Simulation summary

| Formula | Space group | System | Functional | Result |
|---|---|---|---|---|
| Nb6AsP5 | No. 44 | +1.6% uniaxial strain along [010] | PBEsol | lattice constant a 3.324 Å; b-axis lattice constant 10.16 Å; unit cell dimension c 11.29 Å; density 6.856 g/cm³; mean nearest-neighbor separation 2.521 Å; smallest first-neighbour distance of niobium 2.490 Å |
| FePtPdNi | No. 25 | +2.4% biaxial strain in the (001) plane | PBE | lattice constant a 3.847 Å; b-axis lattice constant 3.902 Å; unit cell dimension c 11.10 Å; density 12.44 g/cm³; mean nearest-neighbor separation 2.636 Å; smallest first-neighbour distance of nickel 2.565 Å |
| B5AlN6 | No. 146 | +2% uniaxial strain along [0001] | PBE | lattice constant a 4.603 Å; unit cell dimension c 13.31 Å; density 3.368 g/cm³; mean nearest-neighbor separation 1.598 Å; smallest first-neighbour distance of aluminum 1.815 Å; longest Al–X distance (X = first-shell neighbor) 1.825 Å |
| YScGaN3 | P3m1 | - | PBEsol | lattice constant a 3.233 Å; unit cell dimension c 7.690 Å; density 5.860 g/cm³; mean nearest-neighbor separation 2.239 Å; smallest first-neighbour distance of yttrium 2.344 Å; longest Y–X distance (X = first-shell neighbor) 2.348 Å |
| TaVN2 | No. 123 | at 10 GPa | PBEsol | lattice constant a 2.987 Å; unit cell dimension c 4.213 Å; density 11.48 g/cm³; mean nearest-neighbor separation 2.106 Å; smallest first-neighbour distance of tantalum 2.106 Å; longest Ta–X distance (X = first-shell neighbor) 2.112 Å |
| Sr2ScNbO6 | No. 38 | +3% biaxial strain in the (010) plane | PBEsol | lattice constant a 8.306 Å; b-axis lattice constant 5.616 Å; unit cell dimension c 5.920 Å; density 4.920 g/cm³; mean nearest-neighbor separation 2.095 Å; smallest first-neighbour distance of oxygen 1.894 Å |
| RuCoNi2Si8 | No. 10 | -2.4% biaxial strain in the (001) plane | PBE | lattice constant a 6.590 Å; b-axis lattice constant 3.737 Å; unit cell dimension c 6.890 Å; density 5.205 g/cm³; mean nearest-neighbor separation 2.319 Å; smallest first-neighbour distance of nickel 2.328 Å |
| InGaAl2O6 | No. 146 | - | PBE | lattice constant a 5.053 Å; unit cell dimension c 13.72 Å; density 5.491 g/cm³; mean nearest-neighbor separation 1.930 Å |